We ran r2SCAN meta-GGA on Mg<sub>4</sub>Rh<sub>3</sub>Cu [R-3m] and found that its ρ<sub>calc</sub> is 6.620 g cm⁻³, its average nearest-neighbor distance is 2.645 Å, its a is 4.373 Å, its c-axis length is 21.33 Å and its mean distance between the copper site and the 8 closest atoms is 2.694 Å.
We ran DFT (PBEsol) on Au<sub>3</sub>Mn<sub>2</sub> [I4/mmm] (remark: not the ground state) and found that its ρ<sub>calc</sub> is 14.62 g cm⁻³, its average nearest-neighbor distance is 2.715 Å, its a is 3.313 Å, its c-axis length is 14.50 Å and its mean distance between the manganese site and the 14 closest atoms is 2.933 Å.
We ran r2SCAN meta-GGA on Zr3VC4 [Cmmm] and found that its ρ<sub>calc</sub> is 6.439 g cm⁻³, its average nearest-neighbor distance is 2.250 Å, its a is 6.483 Å, its b lattice parameter is 9.133 Å, its c-axis length is 3.247 Å and its mean distance between the vanadium site and the 6 closest atoms is 2.218 Å.
When PtZn<sub>2</sub> [P-3m1] is calculated with r2SCAN meta-GGA, the ρ<sub>calc</sub> is 12.37 g cm⁻³, the average nearest-neighbor distance is 2.649 Å, the a is 2.827 Å, the c-axis length is 6.318 Å and the mean distance between the zinc site and the 12 closest atoms is 2.750 Å.
When MgYNi<sub>2</sub>Ga<sub>2</sub> [P-3m1] is calculated with r2SCAN meta-GGA, the ρ<sub>calc</sub> is 6.178 g cm⁻³, the average nearest-neighbor distance is 2.573 Å, the a is 4.170 Å, the c-axis length is 6.605 Å and the mean distance between the nickel site and the 7 closest atoms is 2.569 Å.
We ran r2SCAN meta-GGA on K2H2IBr3 [P3m1] and found that its ρ<sub>calc</sub> is 2.400 g cm⁻³, its average nearest-neighbor distance is 2.128 Å, its a is 5.196 Å, its c-axis length is 13.23 Å, its average nearest-neighbor distance for bromine atoms is 1.685 Å and its average nearest-neighbor distance for iodine atoms is 1.951 Å.
Experimentally, FePt (P4/mmm) has a = 2.719, c = 3.722 Å (ordered FePt, small tetragonal cell). Experimentally, FePt (tetraferroplatinum, tetragonal, P4/mmm) has a density of 15.16 g/cm³. We ran DFT (PBEsol) on fct iron platinum and found that its ρ<sub>calc</sub> is 15.54 g cm⁻³, its average nearest-neighbor distance is 2.658 Å, its a is 2.684 Å, its c-axis length is 3.722 Å and its mean distance between the iron site and the 12 closest atoms is 2.667 Å.
We ran r2SCAN meta-GGA on MgSeO4 [Cmcm] and found that its ρ<sub>calc</sub> is 3.830 g cm⁻³, its average nearest-neighbor distance is 1.703 Å, its a is 5.441 Å, its b lattice parameter is 8.196 Å, its c-axis length is 6.505 Å and its mean distance between the selenium site and the 4 closest atoms is 1.644 Å.
When CoSi<sub>2</sub>N<sub>2</sub>S<sub>2</sub> [C2/m] (at 2 GPa) is calculated with r2SCAN+rVV10, the ρ<sub>calc</sub> is 3.380 g cm⁻³, the average nearest-neighbor distance is 1.924 Å and the average distance from the Si site to its first coordination shell is 1.753 Å.
We ran r2SCAN meta-GGA on TiMo<sub>3</sub> [P4/mmm] and found that its ρ<sub>calc</sub> is 8.916 g cm⁻³, its average nearest-neighbor distance is 2.728 Å, its a is 4.452 Å, its c-axis length is 3.154 Å and its mean distance between the molybdenum site and the 8 closest atoms is 2.728 Å.
We ran r2SCAN meta-GGA on Ir2SiGe3 [Pm] and found that its ρ<sub>calc</sub> is 10.42 g cm⁻³, its average nearest-neighbor distance is 2.443 Å, its a is 5.825 Å, its b lattice parameter is 2.882 Å, its c-axis length is 5.985 Å and its angle β between the conventional lattice vectors a and c is 90.82 °.
When TiZn3 (Pm-3m) is measured, a = 3.94 Å (L1_2). When L12 TiZn3 [Pm-3m] is calculated with DFT (PBEsol), the ρ<sub>calc</sub> is 7.113 g cm⁻³, the average nearest-neighbor distance is 2.721 Å, the a is 3.848 Å and the mean distance between the titanium site and the 12 closest atoms is 2.721 Å.
When YZrTi<sub>2</sub>P<sub>2</sub> [I4mm] is calculated with DFT (PBEsol), the ρ<sub>calc</sub> is 5.475 g cm⁻³, the average nearest-neighbor distance is 2.658 Å, the a is 3.740 Å, the c-axis length is 14.65 Å and the mean distance between the yttrium site and the 5 closest atoms is 2.785 Å.
When Ta<sub>6</sub>CSb [R-3] is calculated with r2SCAN meta-GGA, the ρ<sub>calc</sub> is 14.93 g cm⁻³, the average nearest-neighbor distance is 2.258 Å, the a is 7.969 Å, the c-axis length is 7.399 Å and the average distance from the Ta site to its first coordination shell is 2.156 Å.
We ran r2SCAN meta-GGA on ordered HgSn<sub>0.5</sub>Si<sub>0.5</sub>Sb<sub>2</sub> [I-4] and found that its ρ<sub>calc</sub> is 6.592 g cm⁻³, its average nearest-neighbor distance is 2.689 Å, its a is 6.439 Å, its c-axis length is 12.58 Å and its mean distance between the antimony site and the 4 closest atoms is 2.770 Å.
We ran HSE06 hybrid DFT on BeZn<sub>4</sub>Se<sub>2</sub>Te<sub>3</sub> [Cm] and found that its ρ<sub>calc</sub> is 5.350 g cm⁻³, its average nearest-neighbor distance is 2.458 Å, its a is 21.51 Å, its b lattice parameter is 4.147 Å, its c-axis length is 5.863 Å and its angle β between the conventional lattice vectors a and c is 105.7 °.